DFT results

With optB88-vdW, we obtain for a (001)-oriented surface of OsSbTe in No. 14 (9.2 Å film) a work function of 4.7 eV.
With vdW-DF-C09, we obtain for a neutral Zr-on-Hf antisite in Hf3ZrN in Pm-3m (35-atom cell) a DOS within ~0.4 eV of EF of 0.826 states/eV per atom.
Calculations on a 2D sheet of TaS₂ with DFT (LDA) yield a DOS within ~0.4 eV of EF of 0.449 states/eV per atom.
With DFT-r2SCAN, we obtain for the point defect P_{N} in anti-ReO3-type Na₃N (1 in 8) (remark: doubtful) a substitutional energy of -1.5 eV.
With PET-MAD-S 1.6 (machine-learned potential), we obtain for TiPt5 in Cmmm a formation energy of -0.7 eV per atom.
Calculations on the point defect V_{Te}⁰ (site 2 of 3) in TiPtSTe₃ in No. 156 (24-atom cell, from the pure elements) with HSE06+D3(BJ) (remark: doubtful: it includes the strain energy of another functional's geometry) yield an energy of formation of 2.1 eV.
Calculations on the point defect N_{As}⁰ (site 2 of 2) in GaAl₂N₂As in No. 156 (48-atom cell) with DFT-PBEsol yield a DOS within ~0.4 eV of EF of 0.125 states/eV per atom.
Calculations on the point defect W_{Ta}⁰ (next to 1 Nb, 3 Ta and 4 W) in ordered Ta₀.₆Nb₀.₄W in No. 10 (40-atom cell) with DFT-HSE06 yield a DOS within ~0.4 eV of EF of 0.649 states/eV per atom.
Calculations on the point defect Ag_{Ir} (14-fold site) in RuIr₂NiAl₄ in No. 99 (1 in 8) with MS-PBEl (remark: doubtful: it includes the strain energy of another functional's geometry) yield a substitutional energy of 2.3 eV.
Calculations on the point defect P_{Te} in InTeS in No. 63 (1 in 12) with DFT-PBEsol yield a DOS within ~0.4 eV of EF of 0.192 states/eV per atom.
Calculations on a (110)-oriented surface of VMn₂Ga in No. 225 (4.1 Å film) with DFT-PBEsol (remark: doubtful) yield a γ_surf of 2.4 J/m^2.
With r²SCAN+rVV10, we obtain for NiBiSe in P213 a DOS within ~0.4 eV of EF of 0.471 states/eV per atom.